DFT results

Crystal  Space group  Case  Functional  Result
GeSiSe₃  Imma, orthorhombic  -  r2SCAN meta-GGA  ΔHf 0.0 eV per atom
ScTiFeCo  F-43m  -  r2SCAN meta-GGA  ρ 6.14 g/cm^3; energy above the lowest-energy combination of other phases 115 meV per atom; energy of cohesion 4.69 eV per atom; electronic density of states at the Fermi level N(EF) 0.27 per eV per atom
HgGa₂SiAs₄  I-4, tetragonal  -  r2SCAN+rVV10  shear modulus G 40 GPa; E-modulus 101 GPa
beryllium imide (BeNH)  P4/nmm, tetragonal  temperature: 300  r2SCAN+rVV10  κph ∥ c (300 K, BTE, r2SCAN) 9.10 W m-1 K-1
SrIn₂AsP  P-3m1, trigonal  -  HSE06 hybrid DFT  theoretical energy band gap 0.7 eV
RhIrSb₂Se₂  P2₁, monoclinic  -  r2SCAN meta-GGA  theoretical energy band gap 1.0 eV
Al₄Zr₃O₁₂  P4/nbm, tetragonal  (310) face  r2SCAN meta-GGA  surface energy per unit area 1.4 J/m^2
Mo₃O₇F₂  Cmcm, orthorhombic  -  r2SCAN meta-GGA  ΔHf -2.3 eV per atom
Sr₆CaBi₂F₁₀  I4/mmm, tetragonal  (107) face  r2SCAN meta-GGA  work function φ 2.4 eV
V₂P₃  C2/m, monoclinic  -  r2SCAN meta-GGA  shear modulus G 125 GPa; E-modulus 297 GPa
PbSnC₄N₂H₁₆I₆  P1, triclinic  -  HSE06 with spin-orbit coupling  CB-edge spin splitting Δc from HSE06 212 meV; HSE06 k-linear spin-splitting coefficient at the CBM 2.19 eV Å; relative weight of the Rashba component in the HSE06 conduction-band-edge spin texture 51 %; HSE06 single-axis weight of the spin polarisation at the bottom of the conduction band 75 %; overall single-axis fraction of the CBM spin texture (HSE06) 51 %; valley splitting at the valence band maximum (HSE06) 0.000 meV
InGaN₂  Pna2₁, orthorhombic  -  r2SCAN meta-GGA  bulk modulus B0 166 GPa